First-principles data

When one cobalt adatom on a 1×1 commensurate niobium overlayer two atomic layers thick on Ta(110) is calculated with transition-state theory on PBEsol with r2SCAN+rVV10's prefactor (remark: not checked against measurements; functionals disagree on its spin; the added element's arrangement is assumed), the hop frequency per pathway in the easiest direction at 25 °C is 51000 s⁻¹, the hop frequency per pathway in the easiest direction at 100 °C is 1.7e+06 s⁻¹, the hop frequency per pathway in the easiest direction at 250 °C is 8.9e+07 s⁻¹ and the hop frequency per pathway in the easiest direction at 400 °C is 8.1e+08 s⁻¹.
When a single tin adatom on the silicon (100)-(2×1) surface with one hydrogen atom bonded to every dimer atom is calculated with transition-state theory on r2SCAN+rVV10 (remark: this method missed its lab check on barriers; the search for paths was incomplete; a lower route may have been missed; assumes that the spin changes freely along the path; the prefactor is assumed, and may be tenfold off), the hop frequency per pathway in the easiest direction at 25 °C is 1.2e-14 s⁻¹, the hop frequency per pathway in the easiest direction at 100 °C is 3.4e-09 s⁻¹, the hop frequency per pathway in the easiest direction at 250 °C is 0.0064 s⁻¹ and the hop frequency per pathway in the easiest direction at 400 °C is 20 s⁻¹.
We ran transition-state theory on rev-vdW-DF2 on an individual Ga adatom on the TiN(111) slab whose next-layer N sites are saturated with adsorbed NH (remark: the same calculation in r2SCAN+rVV10 missed its lab check on barriers; an idealized termination; the prefactor is assumed, and may be tenfold off) and found that its hop frequency per pathway in the easiest direction at 25 °C is 1.4e+07 s⁻¹, its hop frequency per pathway in the easiest direction at 100 °C is 2.3e+08 s⁻¹, its hop frequency per pathway in the easiest direction at 250 °C is 6.5e+09 s⁻¹ and its hop frequency per pathway in the easiest direction at 400 °C is 4.4e+10 s⁻¹.
We ran transition-state theory on r2SCAN+rVV10 on a single Mn atom adsorbed on Cu(100) at a biaxial strain of −3% (remark: not checked against measurements) and found that its hop frequency per pathway in the easiest direction at 25 °C is 960000 s⁻¹, its hop frequency per pathway in the easiest direction at 100 °C is 2e+07 s⁻¹, its hop frequency per pathway in the easiest direction at 250 °C is 6.1e+08 s⁻¹ and its hop frequency per pathway in the easiest direction at 400 °C is 4.1e+09 s⁻¹.